Calculated properties

Co(PF3)* → Co* + PF3* on the Al/Co-terminated (110) surface of CoAl
functional: rev-vdW-DF2
remark: this method puts whole depositions too far uphill; the program warned about an electronic state
ΔE_rxn (species adsorbed separately): -0.66 eV

cyclo[CH(CH2CH3)CH2CH2CH2CH2CH2]* → cyclo[C(CH2CH3)CH2CH2CH2CH2CH2]* + H* on Mo(321)
functional: RPBE//rev-vdW-DF2
remark: not checked against measurements
ΔE_rxn (species adsorbed separately): -0.27 eV

the reaction CHC* → C2* + H* on Ru(0001) precovered with 3.9 CN per nm², 1.02 nm² cell
functional: optB88-vdW//rev-vdW-DF2
remark: not checked against measurements
ΔE_rxn (species adsorbed separately): 0.79 eV

the reaction CH2CHCH* → CHCHCH* + H* on Al-terminated θ-CuAl2(001)
functional: rev-vdW-DF2
remark: not checked against measurements
ΔE_rxn (species adsorbed separately): 0.29 eV

SiH2F2* → SiHF2* + H* on the Si-terminated NbSi2(10-12) surface
functional: optB88-vdW//rev-vdW-DF2
remark: not checked against measurements
ΔE_rxn (species adsorbed separately): -0.31 eV

splitting of Al(CH3)2ClI* into Al(CH3)ClI* and CH3* on the Al3Ti(110) surface with aluminum as the outermost layer
functional: optB88-vdW//rev-vdW-DF2
remark: this method puts whole depositions too far uphill
ΔE_rxn (species adsorbed separately): -0.21 eV

cyclo[CH2CH2CH2CH2CH2CH2]* -> cyclo[CH2CH2CH2CH2CH2CH]* + H* on Al-terminated RuAl(100)
functional: optB88-vdW//rev-vdW-DF2
remark: not checked against measurements
ΔE_rxn (species adsorbed separately): 0.03 eV

reaction Al(N(CH3)2)2(CH3)* → Al(N(CH3)2)(CH3)* + N(CH3)2* on Al-terminated γ-TiAl(110)
functional: optB88-vdW//rev-vdW-DF2
remark: this method puts whole depositions too far uphill
ΔE_rxn (species adsorbed separately): 0.14 eV

Si0.5Ge0.5(100)(2×1) at 1 ML H coverage (one H on each dimer atom), reaction BuSH → SBu* + H* (by S-H scission, opening one of the surface's Si-Ge bonds; BuSH = butanethiol), 1.22 nm² cell
functional: rev-vdW-DF2//r²SCAN+rVV10
remark: not checked against measurements; one random arrangement of the alloy
ΔE, separated reactants → adsorbed products: -0.67 eV

CHOH* → CH* + OH* on Ni/Si-terminated NiSi(111)
functional: r²SCAN+rVV10//rev-vdW-DF2
remark: not checked against measurements
ΔE_rxn (species adsorbed separately): -1.78 eV

reaction TiCp2* → Ti(cyclo[CCHCHCHCH])(Cp)* + H* on N/Ti-terminated TiN(100)
functional: optB88-vdW//rev-vdW-DF2
remark: this method puts whole depositions too far uphill
ΔE_rxn (species adsorbed separately): 0.23 eV

OSG (SiCOH) with a Si-CH2-Si to Si-O-Si ratio of 1:3 (Si32C16O48H32 cell), reaction Si-C + HF → Si-F + H-C of one molecule with one Si-C bond, lowest found in a search over such bonds
functional: rev-vdW-DF2 on r²SCAN+rVV10 geometries
remark: the same calculation in r2SCAN+rVV10 missed its lab check on reaction energies; the glass is a bond-switching model
energy change on reaction, starting from the free gas and the gas-free glass (negative when favoured): -1.53 eV